Calculated properties

Compound, System, Method, Result
gaseous LuOF⁻, "doublet, anion of: fluorooxolutetium", ωB97X-D3(BJ), r(Lu-O) 1.848 Å; r(Lu-F) 2.051 Å; angle between the Lu–F and Lu–O bonds 116 °
gaseous Lu(OH)2⁺, "singlet, cation of: dihydroxolutetium", ωB97X-D3(BJ), center-to-ligand Lu-O separation 1.908 Å; bond angle ∠(O–Lu–O) 118 °